DFT results

reaction CH2C* + O* → CHC* + OH* on the Ir(111) surface by RPBE//rev-vdW-DF2 (remark: not checked against measurements) -> reaction energy E_rxn, non-interacting separate adsorbates 0.95 eV
AuSn2 (No. 61), r2SCAN structure, axes a < b < c by r2SCAN -> G/A (ballistic) across (111) 0.297 ×10¹⁵ S/m²
the gas-phase ion-pair formation e⁻ + AsF4 → AsF3⁺ + F⁻ + e⁻ by r²SCAN-D4//ωB97X-D3(BJ) (remark: not checked against measurements) -> minimum energy thermochemically required for the reaction at 0 K 10.54 eV
Rh (rhodium metal) (No. 225), Rh vacancy by PBEsol (remark: the same calculation in r2SCAN missed its lab check on diffusion in compounds, but not in pure metals) -> barrier height for migration 2.02 eV, activation energy of diffusion, formation plus migration 4.08 eV
fragmentation of a free YBr molecule into Y⁺ + Br⁻ by inelastic electron scattering by PBE0-D3(BJ)//ωB97X-D3(BJ) (remark: not checked against measurements; a ground state's spin is unsure) -> minimum energy thermochemically required for the reaction at 0 K 7.44 eV
Si(100)-(2×1) slab with one OH at the same end of every dimer in a row and one H at the opposite end, surface Si atom (bonded to O and 2 Si, and to O of the adsorbate; 1.4 Å below the adsorbate-free surface's top heavy atom) beside reacted HCOOH (inserted into a surface Si-Si bond), coverage 0.85 per nm² by PBEsol ΔSCF on r²SCAN+rVV10 geometries (remark: other products may be lower) -> Si 2p3/2 core-level binding energy (CLBE, from the surface's pre-adsorption vacuum level, aligned to one measured peak) 105.20 eV, ΔE_B(Si 2p3/2) relative to the substrate line 1.49 eV
GeAsSe (No. 52), B on the Se site by r²SCAN+rVV10 with HSE06 band edges (remark: a charge may not be stable) -> minimum stable charge state -3 e
gas-phase reaction Co(MeCp)2 + HF → Co(MeCp)F + MeCpH by PBE0-D3(BJ) (remark: not checked against measurements; a ground state's spin is unsure; the products need a change of spin; the barrier from the reactants' complex may be much higher) -> H_TS − ΣH(separated reactants) at 298 K, one step 74.0 kJ mol⁻¹, entropy of activation at 298 K and 1 bar (elementary step, from separated reactants) -129 J/(mol K)